Ti2Ni9Zn (space group P4/mmm), neutral vacant Zn site, relative to the pure elements, supercell of 48 atoms by MACE-MPA-0 (machine-learned potential) => defect formation energy 2.2 eV